Computed values

Compound	Symmetry	Case	Functional	Remark	Result
alpha-Al₂O₃	#167	antimony dopant on an aluminum site (Sb_Al), spin state with total moment 1 μB for defect charge -3 and 0 μB for defect charge -4, metastable form of the defect at charge -3	r²SCAN	one charge is never the lowest (negative U); an unsure charge correction; this method missed its lab check	charge-state transition level (4-/3-) referenced to the VBM 6.53 eV; charge-state transition level (4-/3-) under the CBM 0.62 eV
zincblende BP	-	titanium dopant on a boron site (Ti_B)	HSE06	less sure for a partly filled d or f shell; this method missed its lab check	charge-state transition level (0/1+) referenced to the VBM 1.18 eV; charge-state transition level (0/1+) under the CBM 0.78 eV
tetragonal ZrO₂	-	nickel interstitial (Niᵢ)	HSE06	a lower state may be missing; less sure for a partly filled d or f shell; a charge may not be stable; the host's gap may be too narrow; this method missed its lab check	charge-state transition level (3+/4+) referenced to the VBM 1.33 eV; charge-state transition level (3+/4+) under the CBM 4.41 eV; charge-state transition level (2+/3+) referenced to the VBM 1.38 eV; charge-state transition level (2+/3+) under the CBM 4.35 eV
ScAl7N8	Cm	W on Sc's site, an ordered alloy	DD-RSH-CAM	spin-orbit coupling matters here, and is left out; less sure for a partly filled d or f shell	charge-state transition level (2+/3+) referenced to the VBM 2.39 eV; charge-state transition level (2+/3+) under the CBM 3.63 eV; charge-state transition level (1+/2+) referenced to the VBM 2.96 eV; charge-state transition level (1+/2+) under the CBM 3.05 eV; charge-state transition level (0/1+) referenced to the VBM 4.68 eV; charge-state transition level (0/1+) under the CBM 1.33 eV
amorphous indium zinc oxide (In:Zn = 5:1 in atomic ratio) with interstitial oxygen	-	at a site where it rests at charge 0 as a peroxide ion, with O bonded to In at 2.19 Å, In at 2.26 Å, In at 2.37 Å, and O bonded to In at 2.18 Å, Zn at 2.20 Å, In at 2.23 Å	HSE06	a learned potential made the glass; not checked against measurements, and a related check on crystals missed; one site in one model	charge-state transition level (2-/0) referenced to the VBM 1.38 eV
CuAu-ordered Ga₀.₅Al₀.₅As	#115	ruthenium dopant on a gallium site (Ru_Ga), alloy with an ordered atomic arrangement	HSE06	less sure for a partly filled d or f shell; a charge may not be stable	charge-state transition level (2-/1-) referenced to the VBM 1.68 eV; charge-state transition level (2-/1-) under the CBM 0.16 eV
monoclinic ordered Ga₀.₁₂₅Al₀.₈₇₅N	#8	oxygen interstitial (Oᵢ), alloy with an ordered atomic arrangement	r2SCAN with HSE06 band edges	a lower state may be missing; the host's gap may be too narrow	charge-state transition level (0/1+) referenced to the VBM 1.12 eV; charge-state transition level (0/1+) under the CBM 4.11 eV; charge-state transition level (2-/0) referenced to the VBM 3.23 eV; charge-state transition level (2-/0) under the CBM 2.00 eV
ZnO	-	palladium dopant on a zinc site (Pd_Zn), μ_tot(q = +1) = 3 μB, μ_tot(q = 0) = 2 μB	HISS	this method missed its lab check	charge-state transition level (0/1+) referenced to the VBM 1.37 eV; charge-state transition level (0/1+) under the CBM 2.09 eV